DFT results

r2SCAN + SOC predicts that NaLa₄AuO₈ (Cmmm, No. 65) has a valence-band spin-splitting energy of 0.00 meV, a spin-splitting parameter α of the valence band of 0.00 eV Å, a spin splitting of the conduction band of 0.00 meV and a CB spin-splitting coefficient α of 0.00 eV Å.

r2SCAN + SOC gives CuPO₄ (Cc, No. 9) a valence-band spin-splitting energy of 11 meV, a spin-splitting parameter α of the valence band of 0.07 eV Å and a spin splitting of the conduction band of 0.00 meV.

r2SCAN + SOC predicts that ZnAl2SiO6 (C2/c) has a valence-band spin-splitting energy of 0.00 meV, a spin-splitting parameter α of the valence band of 0.00 eV Å, a spin splitting of the conduction band of 0.00 meV and a CB spin-splitting coefficient α of 0.00 eV Å.

r2SCAN + SOC gives Ba₅Al₂Se₈ (Cmce, No. 64) a valence-band spin-splitting energy of 0.00 meV, a spin-splitting parameter α of the valence band of 0.00 eV Å, a spin splitting of the conduction band of 0.00 meV and a CB spin-splitting coefficient α of 0.00 eV Å.

r2SCAN + SOC gives Cu₃VTeS₃ (R3m, No. 160) a valence-band spin-splitting energy of 0.00 meV and a spin splitting of the conduction band of 0.00 meV.

r2SCAN + SOC gives C₁₄H₈Cl₂N₂O₂ (P2₁/c, No. 14) a valence-band spin-splitting energy of 0.00 meV, a spin-splitting parameter α of the valence band of 0.00 eV Å, a spin splitting of the conduction band of 0.00 meV and a CB spin-splitting coefficient α of 0.00 eV Å.

r2SCAN + SOC predicts that C₁₀H₁₂N₈O₄ (C2/c, No. 15) has a valence-band spin-splitting energy of 0.00 meV, a spin-splitting parameter α of the valence band of 0.00 eV Å, a spin splitting of the conduction band of 0.00 meV and a CB spin-splitting coefficient α of 0.00 eV Å.

r2SCAN + SOC predicts that Hg₅O₄Br₂ (Ibam, No. 72) has a valence-band spin-splitting energy of 0.00 meV, a spin-splitting parameter α of the valence band of 0.00 eV Å, a spin splitting of the conduction band of 0.00 meV and a CB spin-splitting coefficient α of 0.00 eV Å.

r2SCAN + SOC predicts that C8H14N2O9 (P21) has a valence-band spin-splitting energy of 0.00 meV and a spin splitting of the conduction band of 0.00 meV.

r2SCAN + SOC gives Sc₂SeO₆ (P321, No. 150) a valence-band spin-splitting energy of 0.00 meV and a spin splitting of the conduction band of 0.00 meV.

r2SCAN + SOC predicts that Tl2Ni(CN)4 (P21/c) has a valence-band spin-splitting energy of 0.00 meV, a spin-splitting parameter α of the valence band of 0.00 eV Å, a spin splitting of the conduction band of 0.00 meV and a CB spin-splitting coefficient α of 0.00 eV Å.

r2SCAN + SOC predicts that KLiPbO3 (P21/m) has a valence-band spin-splitting energy of 0.00 meV, a spin-splitting parameter α of the valence band of 0.00 eV Å, a spin splitting of the conduction band of 0.00 meV and a CB spin-splitting coefficient α of 0.00 eV Å.

r2SCAN + SOC gives RbZnSbCl₆ (P312, No. 149) a valence-band spin-splitting energy of 15 meV and a spin splitting of the conduction band of 470 meV.

r2SCAN + SOC gives K₃Hg₂Cl₂F₅ (I4/mmm, No. 139) a valence-band spin-splitting energy of 0.00 meV, a spin-splitting parameter α of the valence band of 0.00 eV Å, a spin splitting of the conduction band of 0.00 meV and a CB spin-splitting coefficient α of 0.00 eV Å.

r2SCAN + SOC predicts that Pt₂AuS₄ (P2/m, No. 10) has a valence-band spin-splitting energy of 0.00 meV, a spin-splitting parameter α of the valence band of 0.00 eV Å, a spin splitting of the conduction band of 0.00 meV and a CB spin-splitting coefficient α of 0.00 eV Å.

r2SCAN + SOC gives Ba₃Ag₂S₄ (C2/m, No. 12) a valence-band spin-splitting energy of 0.00 meV, a spin-splitting parameter α of the valence band of 0.00 eV Å, a spin splitting of the conduction band of 0.00 meV and a CB spin-splitting coefficient α of 0.00 eV Å.

r2SCAN + SOC predicts that AgPSe4 (P-1) has a valence-band spin-splitting energy of 0.00 meV, a spin-splitting parameter α of the valence band of 0.00 eV Å, a spin splitting of the conduction band of 0.00 meV and a CB spin-splitting coefficient α of 0.00 eV Å.

r2SCAN + SOC predicts that Ra3Sc4O9 (R-3m) has a valence-band spin-splitting energy of 0.00 meV, a spin-splitting parameter α of the valence band of 0.00 eV Å, a spin splitting of the conduction band of 0.00 meV and a CB spin-splitting coefficient α of 0.00 eV Å.

r2SCAN + SOC gives Pa₂SeCl₈ (C2/m, No. 12) a valence-band spin-splitting energy of 0.00 meV, a spin-splitting parameter α of the valence band of 0.00 eV Å, a spin splitting of the conduction band of 0.00 meV and a CB spin-splitting coefficient α of 0.00 eV Å.

r2SCAN + SOC predicts that C₇H₁₃ClN₂O (P1̄, No. 2) has a valence-band spin-splitting energy of 0.00 meV, a spin-splitting parameter α of the valence band of 0.00 eV Å, a spin splitting of the conduction band of 0.00 meV and a CB spin-splitting coefficient α of 0.00 eV Å.

r2SCAN + SOC predicts that BaAgAsTe3 (P21/m) has a valence-band spin-splitting energy of 0.00 meV, a spin-splitting parameter α of the valence band of 0.00 eV Å, a spin splitting of the conduction band of 0.00 meV and a CB spin-splitting coefficient α of 0.00 eV Å.

r2SCAN + SOC gives KLaO₂ (P6₃/mmc, No. 194) a valence-band spin-splitting energy of 0.00 meV, a spin-splitting parameter α of the valence band of 0.00 eV Å, a spin splitting of the conduction band of 0.00 meV and a CB spin-splitting coefficient α of 0.00 eV Å.

r2SCAN + SOC gives Cs₂HgI₂F₂ (I4/mmm, No. 139) a valence-band spin-splitting energy of 0.00 meV, a spin-splitting parameter α of the valence band of 0.00 eV Å, a spin splitting of the conduction band of 0.00 meV and a CB spin-splitting coefficient α of 0.00 eV Å.

r2SCAN + SOC predicts that AgTa(AsO4)2 (P-3m1) has a valence-band spin-splitting energy of 0.00 meV, a spin-splitting parameter α of the valence band of 0.00 eV Å, a spin splitting of the conduction band of 0.00 meV and a CB spin-splitting coefficient α of 0.00 eV Å.